Computed values

## pre-reaction complex of the gas-phase reaction WF6 + Si(NH2)3 → WF5 + SiF(NH2)3, doublet; second reactant: a molecular model of a K centre, which is a threefold Si with an unpaired electron; surface modeled: silicon nitride
ωB97M-V//ωB97X-D3(BJ) results
remark: not checked against measurements; strong spin-orbit coupling is left out
ΔH(298 K) relative to separated reactants: -8.8 kJ mol⁻¹

## product complex of the gas-phase ligand exchange MoO2Br2 + Al(N(CH3)2)3 → MoO2(N(CH3)2)Br + Al(N(CH3)2)2Br, 2S+1 = 1
PBE0-D3(BJ)//ωB97X-D3(BJ) results
remark: not checked against measurements
ΔH(298 K) relative to separated reactants: -230.1 kJ mol⁻¹

## the product complex of the gas-phase reaction MoOF4 + Si(OH)3(Si(OH)3) → MoO(Si(OH)3)F3 + SiF(OH)3, singlet; second reactant: a molecular model of an oxygen vacancy, which is an Si-Si bond; surface modeled: silica
ωB97M-V//ωB97X-D3(BJ) results
remark: not checked against measurements
ΔH(298 K) relative to separated reactants: -162.9 kJ mol⁻¹

## intermediate of the gas-phase silylation Ir(acac)(cod) + SiH4 → Ir(SiH3)(cod) + Hacac, singlet, whose only reacting bonds are the old Ir-O and the new Ir-Si; Hacac: acetylacetone (enol), acac: acetylacetonate, cod: 1,5-cyclooctadiene
PW6B95-D3(BJ)//ωB97X-D3(BJ) results
remark: not checked against measurements
ΔH(298 K) relative to separated reactants: -23.9 kJ mol⁻¹